Computed values

Calculations on InAs (space group F-43m) (in biaxial tension in (111), equal strains in the plane, free along its normal) with r²SCAN yield a distance between the In-As neighbours that the load stretches most (at 10% biaxial strain) of 2.832 Å, a distance between the In-As neighbours that the load stretches most (at 12% biaxial strain) of 2.874 Å, a distance between the In-As neighbours that the load stretches most (at 14% biaxial strain) of 2.917 Å, a distance between the In-As neighbours that the load stretches most (at 16% biaxial strain) of 2.960 Å, a distance between the In-As neighbours that the load stretches most (at 18% biaxial strain) of 3.005 Å and a distance between the In-As neighbours that the load stretches most (at 20% biaxial strain) of 3.051 Å.